Calculated properties

## RhNi3 (space group Pm-3m), (111) surface, 4.1 Å film
PBEsol results
density of states within about 0.2 eV of the Fermi level: 1.613 states/eV per atom
spin polarisation near the Fermi level: -60.77 %
largest spin moment on one atom: 0.909 μB
magnetocrystalline anisotropy (positive for an easy axis): 0.160 meV/atom
magnetocrystalline anisotropy per area of the film (positive for an easy axis): 0.936 mJ/m²
orbital moment of the most magnetic element: 0.052 μB

## ErCoSi2 (space group Cmcm, #63)
PBEsol results
calculated band gap: 0.00 eV

## Pt6AuGa (space group P4/mmm, #123), Hg incorporated on the Au sublattice, on 1 of 4 sublattice sites
r²SCAN+SOC results
remark: doubtful: it includes the strain energy of another functional's geometry
substitution energy: -0.13 eV

## TiAl2 (space group Pmmn)
LDA results
density of states within about 0.2 eV of the Fermi level: 0.725 states/eV per atom

## Mg9Si5 (space group P6_3/m, #176), Sn incorporated on the Mg sublattice (4-fold site), on 1 of 18 sublattice sites
BEEF-vdW results
substitution energy: 1.23 eV

## TiCuGeSi(100) (space group P4/nmm, #129), 10.8 Å thick
LDA results
work function: 4.71 eV

## Mg2Ag3Cd3 (space group P-6m2, #187), neutral Ag on the Mg site (site 2 of 2), 24 atoms per supercell
r²SCAN+D3(BJ) results
remark: doubtful
density of states within about 0.4 eV of the Fermi level: 0.268 states/eV per atom

## ZrPt2S6 (space group C2/m, #12)
r²SCAN+D3(BJ)+SOC results
remark: doubtful: it includes the strain energy of another functional's geometry
energy of formation: -0.92 eV per atom

## HfZrNb2Si2 (space group I4mm), Bi substituting for Si (next to 4 Hf, 4 Nb and 1 Zr), 1 in 10
PBEsol results
density of states within about 0.4 eV of the Fermi level: 0.465 states/eV per atom

## W2Mo4C5Si (space group P3m1, #156)
LDA results
remark: doubtful: it includes the strain energy of another functional's geometry
energy of formation: -0.20 eV per atom

## NbSiC2 (space group Pmn21), (100) surface, 9.5 Å film
r²SCAN+D3(BJ)-ATM results
surface energy: 2.11 J/m²

## Ti4CuGaN2 (space group P-6m2, #187), neutral Ga on the N site, 32 atoms per supercell
LDA results
density of states within about 0.4 eV of the Fermi level: 0.620 states/eV per atom

## CaCuO2 (space group P4/mmm), In substituting for Ca, 1 in 8
PBEsol+DMFT results
largest lasting moment of a d shell in the paramagnet: 0.145 μB
largest instantaneous moment of a d shell: 0.728 μB

## TlGaF6 (space group R-3, #148), Ge incorporated on the Tl sublattice, on 1 of 4 sublattice sites
LDA results
remark: doubtful
net spin moment of the cell: 0.003 μB
largest spin moment on one atom: 0.000 μB

## BaSrNiBiO6 (space group I-4m2)
vdW-DF-C09 results
remark: doubtful: it includes the strain energy of another functional's geometry
energy of mixing from Ba2NiBiO6 and Sr2NiBiO6 in the Fm-3m structure: 6.029 meV/atom

## LaGaAl3 (space group I4mm, #107), neutral Al vacancy (4-fold site), 45-atom cell, chemical potentials of the pure elements
HSE06 results
remark: doubtful: it includes the strain energy of another functional's geometry
defect formation energy: 0.74 eV